Calculated properties

An Al dopant on a Sn site (Al(Sn)) (next to 6 Pd and 3 Pt) in PdPtSn [P-62m, #189] (1 out of 9) was studied in r2SCAN+SOC (remark: doubtful: it includes the strain energy of another functional's geometry), where its substitution energy equals -0.94 eV.
Within DFT-PBEsol, a Ga dopant on an In site (Ga(In)) (14-fold site) in SrCaLa2In4 [R-3m, #166] (1 out of 16) is found to have a substitution energy of 0.07 eV.